Computed values

silicon boron oxynitride glass (B/(Si+B) = 0.35, N/(N+O) = 0.21) was studied in r²SCAN (remark: a learned potential made the glass), where its total dielectric constant (electronic + ionic) equals 4.40.

Within r²SCAN with HSE06's shift, aluminum lanthanum hafnium oxynitride glass (La/(Al+La+Hf) = 0.28, Hf/(Al+La+Hf) = 0.2, N/(N+O) = 0.35) (remark: a learned potential made the glass) is found to have a calculated Tauc optical gap of 3.94 eV and a refractive index (633 nm) of 2.107.

Within r²SCAN+rVV10, Ge<sub>0.25</sub>As<sub>0.14</sub>Te<sub>0.33</sub>Se<sub>0.28</sub> glass (remark: a learned potential made the glass) is found to have a mass per unit volume of 4.815 g cm⁻³, a modulus of elasticity of 17.3 GPa, a ⟨CN⟩ of 2.64, a mean bond length of 2.527 Å and an energy of formation from the elements of -0.0324 eV/atom.

Within r²SCAN, Al<sub>0.5</sub>Si<sub>0.26</sub>Nb<sub>0.24</sub>O<sub>1.87</sub> glass (remark: a learned potential made the glass) is found to have a total dielectric constant (electronic + ionic) of 8.65.

As<sub>0.44</sub>S<sub>0.56</sub> glass was studied in HSE (remark: a learned potential made the glass), where its calculated energy gap excluding band tails equals 2.61 eV.

Ge<sub>0.05</sub>Te<sub>0.41</sub>Se<sub>0.54</sub> glass was studied in r²SCAN+rVV10 (remark: a learned potential made the glass), where its mass per unit volume equals 4.996 g cm⁻³, its modulus of elasticity equals 17.4 GPa, its ⟨CN⟩ equals 2.21, its mean bond length equals 2.564 Å and its energy of formation from the elements equals 0.0578 eV/atom.

Ti<sub>0.66</sub>Hf<sub>0.28</sub>La<sub>0.06</sub>O<sub>1.97</sub> glass was studied in r²SCAN with HSE06's shift (remark: a learned potential made the glass), where its calculated Tauc optical gap equals 4.17 eV and its refractive index (633 nm) equals 2.268.

amorphous Hf77Y23 oxide was studied in r²SCAN+rVV10 (remark: a learned potential made the glass), where its mass per unit volume equals 8.460 g cm⁻³, its modulus of elasticity equals 147 GPa, its mean coordination of the cations equals 6.39, its mean bond length equals 2.154 Å and its energy of formation from the elements equals -3.78 eV/atom.

Within r²SCAN+rVV10, Ge<sub>0.22</sub>Te<sub>0.26</sub>Se<sub>0.52</sub> glass (remark: a learned potential made the glass) is found to have a mass per unit volume of 4.661 g cm⁻³, a modulus of elasticity of 16.5 GPa, a ⟨CN⟩ of 2.48, a mean bond length of 2.478 Å and an energy of formation from the elements of -0.0947 eV/atom.

Within r²SCAN, Ta<sub>0.62</sub>Al<sub>0.21</sub>Nb<sub>0.17</sub>O<sub>2.29</sub> glass (remark: a learned potential made the glass) is found to have a total dielectric constant (electronic + ionic) of 16.3.

zirconium barium oxynitride glass (Ba/(Zr+Ba) = 0.1, N/(N+O) = 0.4) was studied in r²SCAN+rVV10 (remark: a learned potential made the glass), where its mass per unit volume equals 5.573 g cm⁻³, its modulus of elasticity equals 133 GPa, its mean coordination of the cations equals 6.12, its mean bond length equals 2.240 Å and its energy of formation from the elements equals -2.80 eV/atom.

Within r²SCAN+D3, As<sub>0.33</sub>Sb<sub>0.21</sub>S<sub>0.46</sub> glass (remark: a learned potential made the glass) is found to have a calculated energy gap excluding band tails of 1.72 eV.

Within r²SCAN, amorphous Ta75Ba25 oxide (remark: a learned potential made the glass) is found to have a total dielectric constant (electronic + ionic) of 16.5.

Within r²SCAN with HSE06's shift, Sb<sub>0.4</sub>Se<sub>0.13</sub>S<sub>0.47</sub> glass (remark: a learned potential made the glass) is found to have a refractive index (1550 nm) of 2.843.

Within r²SCAN, Al<sub>0.61</sub>Sc<sub>0.39</sub>O<sub>1.5</sub> glass (remark: a learned potential made the glass) is found to have a total dielectric constant (electronic + ionic) of 12.5.

Ga<sub>0.08</sub>Ge<sub>0.24</sub>As<sub>0.1</sub>Se<sub>0.58</sub> glass was studied in HSE (remark: a learned potential made the glass), where its calculated energy gap excluding band tails equals 2.16 eV.

Within r²SCAN+rVV10, Sn<sub>0.54</sub>Mg<sub>0.26</sub>Ga<sub>0.2</sub>O<sub>1.64</sub> glass (remark: a learned potential made the glass) is found to have a mass per unit volume of 5.683 g cm⁻³, a modulus of elasticity of 121 GPa, a mean coordination of the cations of 5.40, a mean bond length of 2.029 Å and an energy of formation from the elements of -2.04 eV/atom.

Al<sub>0.62</sub>La<sub>0.31</sub>Sc<sub>0.07</sub>O<sub>1.5</sub> glass was studied in r²SCAN (remark: a learned potential made the glass), where its total dielectric constant (electronic + ionic) equals 14.1.

Ge<sub>0.15</sub>As<sub>0.22</sub>Te<sub>0.63</sub> glass was studied in r²SCAN with HSE06's shift (remark: a learned potential made the glass; this method failed a lab check: Tauc gap, between like materials), where its calculated Tauc optical gap equals 0.638 eV.

Within r²SCAN+rVV10, Ge<sub>0.24</sub>As<sub>0.39</sub>Te<sub>0.19</sub>Se<sub>0.18</sub> glass (remark: a learned potential made the glass) is found to have a mass per unit volume of 4.929 g cm⁻³, a modulus of elasticity of 25.6 GPa, a ⟨CN⟩ of 2.88, a mean bond length of 2.514 Å and an energy of formation from the elements of 0.0210 eV/atom.

glassy W<sub>0.77</sub>Zr<sub>0.13</sub>B<sub>0.1</sub> was studied in r²SCAN (remark: a learned potential made the glass), where its mass per unit volume equals 15.74 g cm⁻³, its ⟨CN⟩ equals 12.3, its mean bond length equals 2.867 Å and its energy of formation from the elements equals 0.284 eV/atom.

Within r²SCAN with HSE06's shift, La<sub>0.29</sub>Te<sub>0.71</sub>O<sub>1.855</sub> glass (remark: a learned potential made the glass) is found to have a calculated Tauc optical gap of 3.74 eV and a refractive index (633 nm) of 2.074.

Within r²SCAN+rVV10, In<sub>0.59</sub>Sn<sub>0.26</sub>Hf<sub>0.15</sub>O<sub>1.705</sub> glass (remark: a learned potential made the glass) is found to have a mass per unit volume of 7.263 g cm⁻³, a modulus of elasticity of 119 GPa, a mean coordination of the cations of 5.80, a mean bond length of 2.123 Å and an energy of formation from the elements of -2.09 eV/atom.

Al<sub>0.79</sub>La<sub>0.16</sub>Ti<sub>0.05</sub>O<sub>1.53</sub> glass was studied in r²SCAN with HSE06's shift (remark: a learned potential made the glass), where its calculated Tauc optical gap equals 4.48 eV and its refractive index (633 nm) equals 1.797.